| Formula | Symmetry | System | Theory | Remark | Result |
|---|---|---|---|---|---|
| CaYIr3Rh | R3m, rhombohedral | - | hybrid DFT (HSE06) | - | computed band gap 0.0 eV |
| MnCd3O4 | Pmmm, orthorhombic | - | HSEsol | not the ground state | largest spin moment on one atom 4.469 μB |
| WSnSe3Te | P3m1, trigonal | - | OFR2 | doubtful: it includes the strain energy of another functional's geometry | formation energy -0.2 eV/atom |
| Ba6MgZnS8 | R32, rhombohedral | - | MACE-MPA-0 (machine-learned potential) | - | lowest optical phonon at the zone centre (negative if imaginary) 44.54 cm⁻¹ |
| Hg2Zn2S3Se | P3m1, trigonal | - | DFT (r2SCAN) | - | volume 23 Å³/atom |
| Po3Se2S4 | P1 | - | SCAN | doubtful: it includes the strain energy of another functional's geometry | energy of mixing from PoSe2 and PoS2 in the C2/m structure 4.519 meV/atom |
| ZrCuSn | P-6m2 | - | DFT (PBEsol) | doubtful | resistivity from phonons at 300 K (in the basal plane) 122.8 μΩ cm; resistivity from phonons at 300 K (along c) 80.12 μΩ cm; electron-phonon coupling constant λ 0.378; electrons' mean free path at 300 K 5.987 nm |
| LiSrP | R-3m | - | DFT (r2SCAN) | - | volume 27 Å³/atom |
| TaRh2In | Fm-3m | - | hybrid DFT (HSE06) | - | formation energy -0.6 eV/atom |
| Ca2Au2AsP | P3m1, trigonal | - | DFT (PBEsol) | - | volume 21 Å³/atom |
| purple plague (AuAl2) | Fm-3m, cubic | - | SevenNet-l3i5 (machine-learned potential) | - | lowest optical phonon at the zone centre (negative if imaginary) 192.0 cm⁻¹ |
| CoNiZnSn | F-43m | - | DFT (PBEsol) | - | formation energy -0.1 eV/atom |
| In3AlP4 | P-4m2, tetragonal | - | DFT (r2SCAN) | - | formation energy -0.5 eV/atom |
| Ti4TaV3C4 | R3m, rhombohedral | - | DFT (PBEsol) | - | density of states within about 0.4 eV of the Fermi level 0.810 states/eV per atom |
| RbKZnSn | P21/m, monoclinic | biaxially strained by +2.4% in the (001) plane | hybrid DFT (HSE06) | - | lattice constant a 6.961 Å; lattice constant b 6.653 Å; lattice constant c 7.066 Å; density 3.280 g/cm³; mean distance to the nearest neighbour 3.197 Å; shortest distance from Rb to its first shell of neighbours 3.815 Å |
| Cu2HgIn2Se3S2 | Cm, monoclinic | - | DFT (r2SCAN) | without LO-TO splitting | highest zone-center phonon 319 cm-1 |